First-principles data

Q: What does r²SCAN+rVV10 give for a SrF2 (110)/Ag (110) stack (remark: this method missed its lab check)?
A: The film's static dielectric constant along the surface normal is 6.40.

Q: What does r²SCAN+rVV10 give for an YF3 (010)/Cu (110) stack (remark: this method missed its lab check)?
A: The film's static dielectric constant along the surface normal is 8.95.

Task: estimate the r²SCAN+rVV10 result for a HfSiO4 (110)/δ-NbN (100) stack (remark: this method missed its lab check).
Answer: film's static dielectric constant along the surface normal 11.4

Task: estimate the r²SCAN+rVV10 result for a HfO2 (011) [Pbca]/Mo2N (101) stack, which rearranged (remark: this method missed its lab check).
Answer: film's static dielectric constant along the surface normal 20.0

Task: estimate the r²SCAN+rVV10 result for a Zr3GeO8 (101)/1L WSe2 stack (remark: this method missed its lab check).
Answer: film's static dielectric constant along the surface normal 26.2

Task: estimate the r²SCAN+rVV10 result for a LaLuO3 (001)/Ni (110) stack (remark: this method missed its lab check).
Answer: film's static dielectric constant along the surface normal 29.4

Task: estimate the r²SCAN+rVV10 result for P42/nmc HfO2(001) on Fm-3m Ni(100) (remark: this method missed its lab check).
Answer: film's static dielectric constant along the surface normal 16.2

Task: estimate the r²SCAN+rVV10 result for a BeO (11-20)/Ti (10-10) stack (remark: this method missed its lab check).
Answer: film's static dielectric constant along the surface normal 6.70

Q: What does r²SCAN+rVV10 give for P42/nmc ZrO2(001) on Pnma SrRuO3(101) (remark: this method missed its lab check)?
A: The film's static dielectric constant along the surface normal is 17.6.

Q: What does r²SCAN+rVV10 give for Fd-3m La2Hf2O7(110) on Im-3m W(110) (remark: this method missed its lab check)?
A: The film's static dielectric constant along the surface normal is 25.1.

Task: estimate the r²SCAN+rVV10 result for a La2Hf2O7 (110)/Pt (110) stack (remark: this method missed its lab check).
Answer: film's static dielectric constant along the surface normal 25.1

Q: What does r²SCAN+rVV10 give for Pbca HfO2(011) on P-6m2 WC(11-20) (remark: this method missed its lab check)?
A: The film's static dielectric constant along the surface normal is 20.1.

Q: What does r²SCAN+rVV10 give for Fm-3m BaF2(111) on P63/mmc Ti(0001) (remark: this method missed its lab check)?
A: The film's static dielectric constant along the surface normal is 7.40.

Q: What does r²SCAN+rVV10 give for a BiOCl (001)/tetragonal MoO2 (100) stack (remark: this method missed its lab check)?
A: The film's static dielectric constant along the surface normal is 11.8.

Task: estimate the r²SCAN+rVV10 result for a La2Zr2O7 (110)/Al (110) stack (remark: this method missed its lab check).
Answer: film's static dielectric constant along the surface normal 28.1

Task: estimate the r²SCAN+rVV10 result for Fm-3m MgO(100) on Fm-3m VN(100) (remark: this method missed its lab check).
Answer: film's static dielectric constant along the surface normal 9.81